rev-vdW-DF2 on r2SCAN+rVV10 geometries run on Si36F8O68 model of FSG (SiOF) containing 7 atom % F, reaction Si-F + HF → Si-F + HF of one molecule with one Si-F bond, mean from a sample of 3 typical bonds (remark: the same calculation in r2SCAN+rVV10 missed its lab check on reaction energies; the glass is a bond-switching model; an exchange, so it measures only a rearrangement of the glass) finished: energy of reaction (referenced to the free gas and pristine glass, with the byproduct desorbed to the gas phase, negative when favorable) = 0.00 eV
rev-vdW-DF2//r2SCAN+rVV10 run on hydroxylated monoclinic HfO2(-111) with 2.3 terminal and 2.3 bridging OH/nm², reaction O-H* + GaEt3 → O-GaEt2* + C2H6 (first ligand exchange), surface cell area 1.31 nm² (remark: not checked against measurements; other bonds change too) finished: overall reaction energy, from separated reactants to separated products = -2.14 eV, energy change from separated reactants to products still adsorbed on the surface = -1.50 eV
rev-vdW-DF2 run on Al(CH3)2* + TaCl5* -> Al(CH3)2Cl* + TaCl4* on Al-terminated Al3Ta (110) (remark: this method puts whole depositions too far uphill; the program warned about an electronic state) finished: reaction energy with each species adsorbed separately = -1.38 eV
RPBE//rev-vdW-DF2 run on scission of CH3NCH* into CH3NC* and H* on Si-terminated MnP-type RhSi(011) (cell axes ordered b < a < c) (remark: not checked against measurements) finished: reaction energy with each species adsorbed separately = 0.66 eV